## RaAg2SiSe4 (space group I222)
r2SCAN+rVV10 results
density: 6.11 g/cm³
energy above competing phases: -11 meV/atom
cohesive energy: 3.85 eV/atom

## VRe2 (space group I4/mmm), (213) surface
DFT-r2SCAN results
work function: 4.42 eV

## Pt2Hf7N6 (space group P63/mmc)
DFT-r2SCAN results
volume: 12.9 Å³/atom

## Cd2P3Cl (space group C2/c)
r2SCAN+rVV10 results
magnetic moment: 0.00 μB/atom

## TiNiAu (space group P4/nmm)
vdW-DF-cx results
density: 11.73 g/cm³
energy above competing phases: 13 meV/atom
states at Fermi level: 0.43 per eV per atom

## CsNdSe2 (space group R-3m), (10-14) surface
r2SCAN+rVV10 results
remark: 4f levels left out
ionization potential: 4.56 eV

## BiO2 (space group P4/m)
DFT-HSE06 results
calculated band gap: 1.78 eV
lab value: BiO2 (monoclinic, C2/c): optical gap 2.0 eV (powder, UV-Vis diffuse reflectance)

## RuTeSe (space group Pmn21)
DFT-r2SCAN results
formation energy: -0.44 eV/atom

## SrCa3Cu4N4 (space group P-42m)
DFT-HSE06 results
calculated least direct gap: 1.25 eV
calculated band gap with spin-orbit coupling: 1.21 eV

## Pt2TlSi (space group Pmmn)
DFT-PBEsol results
density: 14.23 g/cm³
energy above competing phases: 77 meV/atom
states at Fermi level: 0.34 per eV per atom

## MoNiPd (space group Pmmn), neutral V_Ni, Ni-rich regime
DFT-r2SCAN results
formation energy: 1.96 eV

## CsAgUTeS2 (space group Cmcm)
DFT-r2SCAN results
calculated least direct gap: 0.31 eV

## Co3CuGa4 (space group P4/mmm)
r2SCAN+rVV10 results
shear modulus: 75 GPa
Young's modulus: 196 GPa

## SrLa2Cu2ZnTe3Se3 (space group Cm)
r2SCAN+rVV10 results
formation energy: -1.30 eV/atom

## Cs2NiTe2 (space group Cmmm), (010) surface, spin-unpolarized
r2SCAN+rVV10 results
surface energy: 0.41 J/m2

## Sc5W2O12 (space group C2/m)
PBE0 results
remark: the magnetic order is undecided
largest atomic moment: 0.16 μB
magnetisation: 0.00 T
lead of parallel spins over the best other order: -1 meV per magnetic atom